{"compound": "trigonal Sc6Zr3Ru4Cd2Zn3", "space_group": "P-3m1", "method": "r2SCAN+rVV10", "crystallographic density D_x [g cm⁻³]": 6.92, "energy above the lowest-energy combination of other phases [meV atom⁻¹]": 36, "E_coh [eV/atom]": 4.82, "DOS at the Fermi level [per eV per atom]": 0.57}
{"compound": "cubic Rh7IrAl8(110) surface", "space_group": "Pm-3m", "method": "DFT-r2SCAN", "surface formation energy [J/m2]": 1.99}
{"compound": "rhombohedral Co3Ni3Cu", "space_group": "R-3m", "method": "DFT-r2SCAN", "ΔE_f [eV/atom]": 0.05}
{"compound": "monoclinic InVO3", "space_group": "C2", "method": "r2SCAN+U", "V/N [Å3/atom]": 11.7}
{"compound": "SrV2O5", "space_group": "P212121", "method": "r2SCAN+U", "altermagnetic (AM) stabilisation energy ΔE = min(E_non-AM) − min(E_AM) [meV per magnetic atom]": -4.8}
{"compound": "monoclinic Cd4Zn7CoMo12O48", "space_group": "C2", "method": "r2SCAN+U", "remark": "the magnetic order is undecided", "magnetic moment [μB per atom]": 0.04}
{"compound": "Co2Al9", "space_group": "P21/c", "method": "r2SCAN+DMFT at 600 K with a fixed double counting, paramagnetic", "DMFT-calculated electronic gap of the paramagnet [eV]": 0.0, "mass enhancement m*/m from DFT+DMFT": 1.07, "maximum DMFT instantaneous local moment √⟨m_z²⟩ [Bohr magnetons]": 1.25, "largest long-lived local moment of the paramagnet along a single axis from dynamical mean-field theory [Bohr magnetons]": 0.04}
{"compound": "monoclinic Sc5Sb3Te12", "space_group": "P2/m", "system": "spin polarization neglected", "method": "r2SCAN+rVV10", "calculated minimum direct energy gap [eV]": 0.99}
{"compound": "cubic Mn2Sc2SiF6", "space_group": "Fd-3m", "method": "r2SCAN+U", "incompressibility [GPa]": 79}
{"compound": "rhombohedral Ta2ON2", "space_group": "R-3m", "method": "DFT-r2SCAN", "remark": "the magnetic order is undecided", "magnetic moment [μB per atom]": 0.03}
{"compound": "trigonal MoS3", "space_group": "P-3m1", "method": "r2SCAN+rVV10", "V/N [Å3/atom]": 18.6}
{"compound": "rhombohedral Bi2Te3", "method": "optB86b-vdW", "magnetic moment [μB per atom]": 0.00}
{"compound": "BiSbCl8", "space_group": "P21/c", "method": "rev-vdW-DF2", "crystallographic density D_x [g cm⁻³]": 3.44, "energy above the lowest-energy combination of other phases [meV atom⁻¹]": 23}
{"compound": "triclinic Cs2Co3FeTe4", "space_group": "P1", "method": "DFT-r2SCAN", "largest atomic magnetic moment [Bohr magnetons]": 3.20, "magnetization [T]": 0.00, "magnetic energy difference ΔE = E_other − E_FM (lowest-energy other order) [meV per magnetic atom]": -40}
{"compound": "monoclinic MgSi3", "space_group": "P21/m", "method": "DFT-r2SCAN", "magnetic moment [μB per atom]": 0.00}
{"compound": "tetragonal FeGa2Al", "space_group": "P42/m", "method": "DFT-r2SCAN", "V/N [Å3/atom]": 15.4}
{"compound": "monoclinic Be2GaAl5Si2N10(100) surface", "space_group": "P21", "method": "DFT-r2SCAN", "surface formation energy [J/m2]": 2.03}
{"compound": "tetragonal LiBe4P3", "space_group": "I4mm", "method": "DFT-r2SCAN", "ΔE_f [eV/atom]": -0.41}
{"compound": "rhombohedral HfV2Co", "space_group": "R-3m", "method": "DFT-r2SCAN", "remark": "the magnetic order is undecided", "largest atomic magnetic moment [Bohr magnetons]": 1.40, "magnetization [T]": 0.13, "magnitude of the spin polarisation of the Fermi-level density of states [%]": 11, "magnetic energy difference ΔE = E_other − E_FM (lowest-energy other order) [meV per magnetic atom]": -10}
{"compound": "orthorhombic BeCr2N3", "space_group": "Cmc21", "method": "DFT-PBEsol", "crystallographic density D_x [g cm⁻³]": 4.98, "energy above the lowest-energy combination of other phases [meV atom⁻¹]": 219, "DOS at the Fermi level [per eV per atom]": 0.48}
{"compound": "CuMn3F8", "space_group": "P1", "method": "r2SCAN+U", "ΔE_f [eV/atom]": -2.66}
{"compound": "SrSc3As3", "space_group": "C2/m", "method": "DFT-r2SCAN", "V/N [Å3/atom]": 23.6}
{"compound": "YCoTiI7", "space_group": "P-1", "method": "r2SCAN+U+rVV10", "ΔE_f [eV/atom]": -1.01}
{"compound": "tetragonal HfMoCo4Al2", "space_group": "P4/mmm", "method": "DFT-r2SCAN", "ΔE_f [eV/atom]": -0.41}